NbPd6Cu (P4/mmm); DFT-r2SCAN; mean Bader effective charge Q_B of Nb 1.56 e; mean Bader effective charge Q_B of Pd -0.30 e; mean Bader effective charge Q_B of Cu 0.27 e
HfTiCoIr (F-43m); DFT-r2SCAN; mean Bader effective charge Q_B of Hf 1.62 e; mean Bader effective charge Q_B of Ti 1.45 e; mean Bader effective charge Q_B of Co -0.66 e; mean Bader effective charge Q_B of Ir -2.42 e
SrLaY2Co (P4/mmm); DFT-r2SCAN; mean Bader effective charge Q_B of Sr 0.95 e; mean Bader effective charge Q_B of La 0.59 e; mean Bader effective charge Q_B of Y 0.59 e; mean Bader effective charge Q_B of Co -2.72 e
Cs3La3CeS8 (R-3m); r2SCAN+rVV10; mean Bader effective charge Q_B of Cs 0.81 e; mean Bader effective charge Q_B of La 1.93 e; mean Bader effective charge Q_B of Ce 1.97 e; mean Bader effective charge Q_B of S -1.27 e
Hf2Pd2InBi (I-42d); DFT-r2SCAN; mean Bader effective charge Q_B of Hf 1.68 e; mean Bader effective charge Q_B of Pd -1.47 e; mean Bader effective charge Q_B of In -0.05 e; mean Bader effective charge Q_B of Bi -0.36 e
CoSn (C2/m); DFT-r2SCAN; mean Bader effective charge Q_B of Co -0.26 e; mean Bader effective charge Q_B of Sn 0.26 e
BiCu2Cl6 (C2); r2SCAN+U+rVV10; mean Bader effective charge Q_B of Bi 1.75 e; mean Bader effective charge Q_B of Cu 0.81 e; mean Bader effective charge Q_B of Cl -0.56 e
Sr2Sb2O2Se3 (C2/m); DFT-r2SCAN; mean Bader effective charge Q_B of Sr 1.58 e; mean Bader effective charge Q_B of Sb 1.33 e; mean Bader effective charge Q_B of O -1.37 e; mean Bader effective charge Q_B of Se -1.03 e
CrPdAs (P-62m); DFT-r2SCAN; mean Bader effective charge Q_B of Cr 0.93 e; mean Bader effective charge Q_B of Pd -0.25 e; mean Bader effective charge Q_B of As -0.68 e
Ag2CuPdF6 (P21/c); r2SCAN+U; mean Bader effective charge Q_B of Ag 0.80 e; mean Bader effective charge Q_B of Cu 1.43 e; mean Bader effective charge Q_B of Pd 1.31 e; mean Bader effective charge Q_B of F -0.72 e
BaP3NO11 (P2_1/c); DFT-r2SCAN; mean Bader effective charge Q_B of Ba 1.74 e; mean Bader effective charge Q_B of P 3.85 e; mean Bader effective charge Q_B of N 0.93 e; mean Bader effective charge Q_B of O -1.29 e
BaSnOTe (Pnma); r2SCAN+rVV10; mean Bader effective charge Q_B of Ba 1.49 e; mean Bader effective charge Q_B of Sn 0.88 e; mean Bader effective charge Q_B of O -1.36 e; mean Bader effective charge Q_B of Te -1.01 e